Computed values

When gaseous MnH(CO)3⁺ (cation of: tricarbonylhydridomanganese) is calculated with ωB97M-V//ωB97X-D3(BJ) (remark: a ground state's spin is unsure), the spin multiplicity of the ground state is 6.

When the reaction ZrCp(NMe2)3 → Zr(C5H5)(NMe2)2* + NMe2* (ZrCp(NMe2)3 = (cyclopentadienyl)tris(dimethylamido)zirconium) on amorphous HfO2 with 6.7×10¹⁴ OH/cm² (surface cell area 1.19 nm², p = 10 Pa) is calculated with transition-state theory on HSE06-D3(BJ)//r2SCAN+rVV10 (remark: r2SCAN+rVV10 missed its lab check on sticking probabilities; a lower path may exist; includes a rearrangement of the surface; one patch of a glass that a learned potential made; the product can fall back, so it assumes a further step that takes 1 s; the saddle may be that of another motion; with estimated vibrations), the log₁₀ of the net reaction rate per surface site (s⁻¹) at 150 °C, side reactions ignored is -13.5, the log₁₀ of the net reaction rate per surface site (s⁻¹) at 250 °C, side reactions ignored is -13.4, the log₁₀ of the net reaction rate per surface site (s⁻¹) at 350 °C, side reactions ignored is -14.2 and the log₁₀ of the net reaction rate per surface site (s⁻¹) at 450 °C, side reactions ignored is -14.8.

We ran PBEsol on r2SCAN geometries on Mo on W's site in amorphous W4N (mean over sites) (remark: not checked against measurements; a learned potential made the glass; sites were chosen for an easy hop of the host's atom) and found that its barrier to jump into a neighbouring W vacancy is 0.56 eV.

We ran LAK on r2SCAN geometries on an H atom (of a hydroxyl; nearest O at 0.972 and 2.23 Å; its O has In at 2.17 Å (which has 5 O), In at 2.29 Å (5 O), In at 2.38 Å (5 O)) at an O vacancy holding two H (charge +2; as one H on metal and a hydroxyl; the missing O was bonded to 4 In; nearest metals In at 2.0 Å, In at 2.2 Å, In at 2.3 Å, In at 2.5 Å and Ga at 3.5 Å) in a-In–Ga–Zn–O with cation ratio In:Ga:Zn = 3:1:2 (remark: such values missed their lab check, which had only other elements; a learned potential made the glass; includes a lasting rearrangement of the glass) and found that its ²H C_Q is 0.280 MHz and its EFG asymmetry parameter η is 0.05.

We ran PBE0-D3(BJ)//ωB97X-D3(BJ) on the gas-phase dissociative ionization e⁻ + Si(NH2)4 → Si(NH2)3⁺ + NH2 + 2 e⁻ (remark: not checked against measurements) and found that its minimum energy thermochemically required for the reaction at 0 K is 10.06 eV.

When the reaction C5H14NSi* + H2 → SiMe3(NMe2) + H* at a full inhibitor layer of (dimethylamino)trimethylsilane (bound by SiMe3(NMe2) → SiC5H14N* + ½ H2; 1.8 per nm²) on Pt (111), bare (surface cell area 1.67 nm², p = 10 Pa) is calculated with transition-state theory on r2SCAN+rVV10 (remark: this method missed its lab check on layers' densities and losses; the loss may only thin the layer), the log₁₀ of the net reaction rate per surface site (s⁻¹) at 150 °C, side reactions ignored is 0.6, the log₁₀ of the net reaction rate per surface site (s⁻¹) at 250 °C, side reactions ignored is 1.5, the log₁₀ of the net reaction rate per surface site (s⁻¹) at 350 °C, side reactions ignored is 1.9 and the log₁₀ of the net reaction rate per surface site (s⁻¹) at 450 °C, side reactions ignored is 2.1.

When the gas-phase reaction Ni(MeCp)2 → Ni(MeCp) + MeCp is calculated with ωB97M(2)//PBE0-D3(BJ) (remark: not checked against measurements), the bond dissociation enthalpy at 298 K is 366.2 kJ/mol.

We ran r2SCAN on r2SCAN+rVV10 geometries on a Zr atom (bonded to 4 Cl, and to Ru of the surface) of intact adsorbed ZrCl4 on clean (110)-oriented RuAl surface (adsorbate coverage of 1.00 per nm²) and found that its Bader atomic charge q(Zr) in the electronic ground state is 1.90 e, its final-state partial charge on Zr from Bader analysis, including the charge of the core hole is 1.61 e and its increase in the adsorbate's Bader electron population with the core hole (an overestimate of the charge transfer) is 1.12.

When gaseous V(O)Me2 (name: dimethyloxovanadium) is calculated with binary-encounter-Bethe (BEB) theory on Hartree-Fock orbitals with an ωB97M-V threshold (remark: not checked against measurements; Hartree-Fock's electronic state may differ from DFT's), the total cross section for ionization by electron impact at 10 eV is 0.137 Å², the total cross section for ionization by electron impact at 12 eV is 0.439 Å², the total cross section for ionization by electron impact at 15 eV is 1.28 Å², the total cross section for ionization by electron impact at 20 eV is 3.72 Å², the total cross section for ionization by electron impact at 30 eV is 7.08 Å² and the total cross section for ionization by electron impact at 50 eV is 9.95 Å².

When the product complex of the gas-phase silylation MoF5 + SiH4 → Mo(SiH3)F4 + HF (doublet) is calculated with PBE0-D3(BJ)//ωB97X-D3(BJ) (remark: not checked against measurements), the enthalpy minus the summed enthalpies of the isolated reactants, all at 298 K is 37.6 kJ/mol.

When an O atom (bonded to 2 In and 1 Zn; 2.46 Å from the defect) at an O vacancy holding two H (charge +2; as one H on metal and a hydroxyl; the missing O was bonded to 1 In and 3 Zn; nearest metals Zn at 1.7 Å, Zn at 2.2 Å, Zn at 2.2 Å, In at 2.5 Å and Zn at 3.0 Å) in amorphous In-Ga-Zn oxide (In:Ga:Zn = 2:1:3) is calculated with LAK on r2SCAN geometries (remark: such values missed their lab check; a learned potential made the glass), the ¹⁷O QCC (C_Q) is 5.12 MHz.

When gaseous CoCp(CO)(N2) (name: carbonyl(cyclopentadienyl)(dinitrogen)cobalt) is calculated with ωB97M-V//ωB97X-D3(BJ) (remark: not checked against measurements; the double hybrid and the other functionals disagree; a ground state's spin is unsure), the ionization energy (adiabatic) is 6.49 eV.